DFT results

NbAs [I41md], free-standing 0.68 nm thick (112) film, 6 atomic layers, unlike faces with the top one Nb-terminated by r2SCAN (remark: magnetic here, unlike the bulk, perhaps spuriously; functionals differ widely on its moments) -> N(E$_{F}$) (with broadening, E$_{F}$ within the gap) 0.110 states/(eV atom)
orthorhombic Ru$_{2}$Si [Pnma], free-standing [010] nanowire (d = 0.45 nm), 5-atom Ru$_{3}$Si$_{2}$ repeat unit by r2SCAN (remark: magnetic here, unlike the bulk, perhaps spuriously; a lower magnetic state may have been missed) -> electronic density of states at the Fermi energy, N(E$_{F}$) 0.351 states/(eV atom)
cubic tantalum [Im$\bar{3}$m], P randomly substituted for Ta, defect-to-lattice-site ratio 3.0:100 by PBEsol -> electronic density of states at the Fermi energy, N(E$_{F}$) 1.2 states/(eV atom)
Ir [Fm-3m], free-standing 2.31 nm thick (100) film, 12 atomic layers by PBEsol on rescaled r2SCAN geometries -> electronic density of states at the Fermi energy, N(E$_{F}$) 0.983 states/(eV atom)
TiSi2 [Cmcm], antisite disorder, long-range order parameter 0.91, where 1 is ordered and 0 random by PBEsol -> electronic density of states at the Fermi energy, N(E$_{F}$) 0.32 states/(eV atom), E − E$_{perfect}$ per atom 0.091 eV per atom
cubic nickel disilicide [Fm$\bar{3}$m], C randomly substituted for Si, 12.1 defects per 100 lattice sites, i.e. 18% of the Si sublattice by r2SCAN on PBEsol geometries (remark: the lattice partly rebuilt itself on relaxing; a cell changed shape, which a film might not allow; not fully relaxed) -> electronic density of states at the Fermi energy, N(E$_{F}$) 0.26 states/(eV atom)
hexagonal cobalt [P6$_{3}$/mmc], randomly distributed C interstitials, concentration of 3.1 per 100 lattice sites, magnetic moments initialized parallel by LDA on PBEsol geometries -> electronic density of states at the Fermi energy, N(E$_{F}$) 0.87 states/(eV atom)
cubic tantalum carbide [Fm$\bar{3}$m], H randomly substituted for C, 12.0 defects per 100 lattice sites, i.e. 24% of the C sublattice by LDA on PBEsol geometries -> electronic density of states at the Fermi energy, N(E$_{F}$) 0.27 states/(eV atom)